Simulation summary

bare Co(0001), C atom (in C4H10Al; bonded to 2 H, C and Al; C-C 1.53 Å, C-Al 1.98 Å) of reacted AlEt3 (split into C4H10Al (on Co) and C2H5 (on Co)), coverage 1.19 per nm²
functional: r2SCAN on r2SCAN+rVV10 geometries
remark: other products may be lower; the hole is probably overscreened in this small cell
Q_Bader of C (final state, incl. core-hole charge): -1.29 e
increase in the adsorbate's Bader electron population with the core hole (an overestimate of the charge transfer): 0.68

tetragonal Ni4P2Y (P42/mnm, No. 136), r2SCAN structure
functional: DFT-HSE06
ballistic conductance per unit area across the (001) plane: 0.429 ×10¹⁵ S/m²
ballistic conductance per unit area across the (100) plane: 0.512 ×10¹⁵ S/m²
ballistic conductance per unit area across the (110) plane: 0.528 ×10¹⁵ S/m²
ballistic conductance per unit area across the (101) plane: 0.457 ×10¹⁵ S/m²
ballistic conductance per unit area across the (111) plane: 0.471 ×10¹⁵ S/m²

HfSiO4 (I41/amd), vacancy of Hf next to interstitial H, charge 0, spin 1/2, about C1 symmetry, nucleus: O with 1 Si at 1.63 Å and 2 Hf at 2.11 to 2.29 Å, 2.82 Å from the atom with the most spin
functional: DFT-HSE06
remark: this charge is never the stable one
p-orbital spin population in the atom's PAW sphere: 0.020 electrons

a single Ta adatom on Cu(110)
functional: transition-state theory on PBEsol with r2SCAN+rVV10's prefactor
remark: the same calculation in r2SCAN+rVV10 missed its lab check on barriers; the adatom is metastable, as it's lower once it enters or rearranges the surface; the prefactor is assumed, and may be tenfold off; only a scale, as the barrier is under 3 kT
surface exchange rate per path for the adatom at 25 °C: 2.7e+11 s⁻¹
surface exchange rate per path for the adatom at 100 °C: 4.5e+11 s⁻¹
surface exchange rate per path for the adatom at 250 °C: 8e+11 s⁻¹
surface exchange rate per path for the adatom at 400 °C: 1.1e+12 s⁻¹